Calculated properties

Q: What does r²SCAN+rVV10 give for the band of the O-H stretch of hydrogen-bonded OH bonded to Si (one mode per cell) at the reacting site after the step O-Ru(C5H5)* + H2O → O-Ru(OH)* + CpH (earlier: RuCp2 binds at O-H and loses Cp as CpH) on (101)-oriented alpha-cristobalite SiO$_2$ with 4.9 Q3 Si-OH surface sites per nm² (supercell cross-section 1.6 nm²) (remark: such values missed their lab check in r2SCAN+rVV10; the product may have lower forms)?
A: The wave number (harmonic) is 3307 cm-1 and the harmonic vibrational frequency upon H-to-D isotopic substitution is 2417 cm-1.